Simulation summary

| crystal | symmetry | case | functional | remark | ¹³⁹La isotropic hyperfine coupling constant [MHz] | anisotropic ¹³⁹La hyperfine coupling constant b (A∥ = a + 2b) [MHz] |
|---|---|---|---|---|---|---|
| hexagonal La2O3 | P-3m1, No. 164 | point defect Fe_La, charge +1, spin 3, about Cs symmetry, nucleus: La with 7 O at 2.32 to 2.73 Å, 3.38 Å from the atom with the most spin, mean of 2 alike | DD-PBE0 on HSE06 geometries | hardly checked against measurements for such a metal; the isotropic part lacks core polarization | 4.47 | 0.66 |
| ZrHfO4 | Pc, No. 7 | C_O-La_Zr pair, polar orthorhombic phase, Hf and Zr in alternate (001) planes, charge 0, spin 1/2, on the O site with 1 Hf and 2 Zr at a mean 2.11 Å, about C1 symmetry, nucleus: La with 7 O at 2.33 to 2.97 Å and 1 C at 2.53 Å, part of the defect, 2.53 Å from the atom with the most spin | r²SCAN on HSE06 geometries | the isotropic part lacks core polarization | -44.5 | 7.78 |